DFT results

Within r2SCAN + transition-state theory, interstitial H in amorphous In-Si-Zn-O with an In:Si:Zn atomic ratio of 3:1:2 (N = 145 atoms, sample 4) (remark: a learned potential made the glass; not checked against measurements) is found to have a D$_{H}$/D$_{D}$ at 100 °C of 1.2, a D$_{H}$/D$_{D}$ at 200 °C of 1.3, a D$_{H}$/D$_{D}$ at 300 °C of 1.3 and a D$_{H}$/D$_{D}$ at 400 °C of 1.3.
a Mo(CO) surface species on tetragonal MoSi$_{2}$(110) with Mo and Si in the outermost layer was studied in rev-vdW-DF2 (remark: this method missed its lab check; some starts fell apart, so it may be short-lived), where its ΔE$_{f}$ [Mo(s), CH$_{4}$(g), H$_{2}$O(g), H$_{2}$(g) reference] equals 2.68 eV.
He bound to the W vacancy in tungsten disilicide (space group I4/mmm) (He coordinated by 10 Si and 4 W) was studied in r2SCAN meta-GGA (remark: not checked against measurements), where its binding energy E$_{b}$ between the vacancy and the He interstitial (zero-point vibrations omitted, positive if binding is favourable) equals 4.48 eV and its vacancy trapping energy of interstitial helium with zero-point correction (positive when trapping is favorable) equals 4.52 eV.
zinc-blende Al$_{0.67}$Sc$_{0.33}$N co-doped with 4.17% Si on the cation sublattice and 4.17% C on the anion sublattice (zero stress, one Al$_{30}$Sc$_{16}$Si$_{2}$C$_{2}$N$_{46}$ special quasirandom structure (SQS)) was studied in DFT-LDA (remark: not checked against measurements), where its unit-cell edge length a equals 4.495 Å.
V randomly substituted for Mo in molybdenum (space group Im-3m) (concentration of 25.0 per 100 host sites) was studied in LDA on PBEsol geometries, where its electronic density of states at the Fermi energy, N(E$_{F}$) equals 0.52 states/(eV atom).
Within rev-vdW-DF2 on r2SCAN+rVV10 geometries, the reaction Si-H + H2S → Si-SH + H2 of one molecule with one Si-H bond in non-crystalline SiC hydrogenated to 42 at.% H (cell formula Si$_{40}$C$_{44}$H$_{60}$) (lowest value found among bonds of this type) (remark: the same calculation in r2SCAN+rVV10 missed its lab check on reaction energies; the glass is a bond-switching model) is found to have an overall reaction energy from the separated molecule and glass to the reacted glass and gaseous by-product (negative if exothermic) of -0.75 eV.
Within HISS, threefold-coordinated Ge atom bonded to two Ge and one O, close to the HfO$_{2}$/Ge(001) interface (0.4 Å into the Ge from interface 2, the lower (001) face of Ge against HfO2, total charge 0, reaction: Ge-H + H′2 → Ge-H′ + HH′) (remark: one path at one site in one model; an end point may not be fully relaxed; the path dips below its start; not checked against measurements) is found to have a reaction energy, ΔE of 0.00 eV.
The reaction O-H* + SiH3(NiPr2) → O-SiH3* + HNiPr2 (first ligand exchange) on GaAs(110) passivated with OH on Ga and H on As, one on each top-layer atom (A = 1.35 nm² per surface cell) was studied in r2SCAN+rVV10, where its bond distance of the new Si-O bond in the product state equals 1.62 Å.
A surface Co atom (bonded to 7 Si, and to Br of the adsorbate; 0.5 Å below the adsorbate-free surface's top heavy atom; one of 2 alike) beside reacted SiBr4 (split into Br2Si (on Co and Si) and 2 × Br (on Co and Si)) on CoSi$_{2}$(111) (bare, Si-Co-Si termination) (0.91 nm⁻² coverage) was studied in PBEsol ΔSCF on r2SCAN+rVV10 geometries (remark: its lab check passed, but had no case like this; other products may be lower), where its XPS chemical shift of Co 2p3/2 from the substrate component equals -0.25 eV.
SiH$_{3}$Cl* ⟶ SiH$_{3}$* + Cl* on a 10.1 nm⁻² F-precovered, Si-terminated RhSi(011) surface (MnP type, b < a < c) (in-plane cell area 1.58 nm²) was studied in optB88-vdW//rev-vdW-DF2 (remark: the same calculation in rev-vdW-DF2 missed its lab check on clean surfaces' barriers; the layer has a lower arrangement that the search missed; the barrier may be too high, as the path starts above the reactants' lowest state; the surface itself rearranges; counts from the reactant's rearranged layer; the top may be too high, as its layer is in a higher form than the reactant's; may include a further rebuilding of the surface; a lower path, on which other bonds change too, may exist; DFT didn't follow the whole path; it binds differently on the clean surface; the clean surface's value is doubtful), where its E$_{TS}$(covered) − E$_{TS}$(clean), both relative to the gas phase equals 3.31 eV.
H elimination from adsorbed Ru(C$_{6}$H$_{6}$)(chd), giving Ru(cyclo[CCHCHCHCHCH])(chd)* and H*, on Ru(10-15) at a CO precoverage of 5.9 nm⁻² (1.69 nm² cell, chd: 1,3-cyclohexadiene) was studied in r2SCAN+rVV10//rev-vdW-DF2 (remark: the same calculation in rev-vdW-DF2 missed its lab check on clean surfaces' barriers), where its E$_{TS}$(covered) − E$_{TS}$(clean), both relative to the gas phase equals 0.51 eV.
wurtzite ZnO doped with 8.33% Cd on the cation sites (film orientation (0001), biaxial strain 0%, one Zn$_{44}$Cd$_{4}$O$_{48}$ SQS, switching path: uniform, via layered hexagonal) was studied in r2SCAN+rVV10 (remark: this method missed its lab check; real films switch at far lower fields), where its ideal coercive field from the steepest point of the switching energy profile, forward equals 28.0 MV/cm and its homogeneous-switching coercive field from the path's steepest slope, backward equals 28.0 MV/cm.
A free-standing 2.83 nm thick (001) film of Os2Al3 (space group I4/mmm) (20 atomic layers, both faces Al-terminated and cut 1.26 Å above the next Os layer, 300 K, current along [110]) was studied in r2SCAN meta-GGA (remark: not checked against measurements), where its ballistic conductance per unit width at E − E$_{F}$ = -0.2 eV equals 26.1 G₀/nm, its ballistic conductance per unit width at E − E$_{F}$ = -0.1 eV equals 21.9 G₀/nm, its ballistic conductance per unit width at E − E$_{F}$ = +0.1 eV equals 17.2 G₀/nm and its ballistic conductance per unit width at E − E$_{F}$ = +0.2 eV equals 15.6 G₀/nm.
the SnS-type monolayer SnSiSe$_{2}$ with Si and Se in the upper half and Sn and Se in the lower half (optimized from a polar starting geometry) was studied in DFT-LDA (remark: not checked against measurements; another form is lower than the polar one), where its effective charge per metal atom averaged over the polar displacement equals 5.3 e.
Within TASK, oxygen vacancy near the interface of (0001)-oriented Al$_{0.25}$Ga$_{0.75}$N with Al$_{2}$O$_{3}$ (a-Al$_{2}$O$_{3}$/Al$_{0.25}$Ga$_{0.75}$N(0001) Ga-face, interface 1, 3.1 Å into the a-Al$_{2}$O$_{3}$, site bonded to 3 Al) (remark: one site in one model; shallow levels aren't counted; a lower structure may be missing) is found to have an equilibrium charge state with E$_{F}$ = E$_{VBM}$ of Al$_{0.25}$Ga$_{0.75}$N of 2 e and a stable charge q at the Al$_{0.25}$Ga$_{0.75}$N conduction-band edge Fermi level position of 0.00 e.
Within rev-vdW-DF2//r2SCAN+rVV10, the reaction Si-H* + SiH2(NMe2)2 → Si-SiH2(NMe2)* + HNMe2 (ligand exchange on a hydrogen-ended surface) on H-terminated Si(100)-(2×1) with one H per dimer atom (in-plane supercell area of 1.18 nm²) (remark: not checked against measurements; a higher saddle may lie on the way) is found to have an E$_{a}$ (from the adsorbed state) of 0.92 eV, a ΔE$_{TS}$ (vs. separated reactants) of 0.40 eV and a reverse barrier from an intermediate of 0.36 eV.
Within DFT (PBEsol), the band of the wag of CH2 bonded to two C (one mode per cell) at the reacting site after the step O-H* + Si(nPr)Cl3 → O-Si(nPr)Cl2* + HCl on OH-terminated α-Al$_{2}$O$_{3}$(0001) with 15.3 bridging OH nm⁻² (in-plane cell area of 1.4 nm²) (remark: such values missed their lab check in r2SCAN+rVV10; the product may have lower forms) is found to have a harmonic vibrational wavenumber ν̃ of 1310 cm-1.
Within r2SCAN on r2SCAN+rVV10 geometries, 2H-MoSe2 (P63/mmc) with I on 6.25% of the Se sites (2.0×10²¹ cm⁻³) (bulk layered crystal, periodic array of neutral dopants, at the undoped r2SCAN+rVV10 lattice, no spin-orbit coupling) (remark: the same calculation in HSE06 missed its lab check) is found to have a calculated doping-induced band gap change between the host-like band edges of -0.179 eV.
The ligand transfer F* + AlCl3 → Cl* + AlFCl2, which hands Cl to the added Zr atom (originally bonded to 6 F) on β-ZrF4(100) with one added ZrF4 unit (1.54 nm² cell) was studied in RPBE//r2SCAN+rVV10 (remark: r2SCAN+rVV10 missed its lab check on barriers; a lower path may exist), where its intrinsic activation energy (relative to the adsorbed reactant) equals 0.94 eV, its ΔE$_{TS}$ (relative to the separated reactants) equals 0.76 eV, its energy barrier of the back reaction from the adsorbed products equals 0.22 eV and its maximum energy climb along the path through desorption, from any state to a later one equals 0.94 eV.
Within rev-vdW-DF2, a bilayer of GaSe-type Ga2SSe (S-Ga-Ga-Se from the bottom) on GaSe in AbbA BccB stacking (site letters run upward, cations lowercase and anions uppercase, layers constrained to equal in-plane lattice constants) (remark: not checked against measurements) is found to have an electrostatic potential jump from the vacuum below to the vacuum above of 221.1 mV, a rigid-layer shear (C) mode frequency of 14.4 cm-1 and a wavenumber of the rigid-layer breathing mode of 25.7 cm-1.
An ordered monolayer of the amine C12H27N (R-NH2 → RNH2*, R = dodecyl) on bare hexagonal La2O3(0001) (4.99 molecules per nm², 2 per cell) was studied in rev-vdW-DF2 (remark: this kind of calculation missed its lab check; such changes were mostly too negative), where its work function change upon coating (vacuum level shift, no band bending) equals -1.42 eV.
Within HSE06 on r2SCAN geometries, C substituting for N at a mixed (a+c) threading dislocation in aluminum nitride (space group P6$_{3}$mc) (1/3⟨11-23⟩ dislocation on (1-100), line parallel to [0001], energetically preferred core among those found, defect–defect distance along the line 10.0 Å) (remark: the same calculation in r2SCAN missed its lab check in Si; may not be converged with the cell's size) is found to have an E$_{b}$ to the dislocation (E$_{b}$ > 0 attractive), E$_{F}$ − E$_{VBM}$ = 1.35 eV of 2.97 eV and an E$_{b}$ to the dislocation (E$_{b}$ > 0 attractive), E$_{F}$ − E$_{VBM}$ = 4.15 eV of 1.09 eV.
Within ωB97M-V/C-PCM//B3LYP-D4, the aqueous cleavage of the Si-O bond of SiF3-OSi(OH)3 (a cluster model of SiO2) by acetic acid (3 further explicit waters, etchant at 1 mol/L, associative path) (remark: this method missed its lab check; the change with temperature is unreliable) is found to have a base-10 logarithm of the per-bond Eyring rate in s⁻¹ at 80 °C and an etchant concentration of 1 mol L⁻¹ of 1.9.
Within HISS + one-dimensional multiphonon theory with HSE06 coupling, cadmium-site ruthenium in zinc-blende cadmium telluride (space group F-43m) (spin state with total moment 0 μB for defect charge +2 and 1 μB for defect charge +1) (remark: such values missed their lab check badly, and real capture can be far faster) is found to have a hole capture cross-section σ$_{p}$ at 300 K via direct multiphonon emission, defect charge q = +1 before capture of 6.1e-17 cm².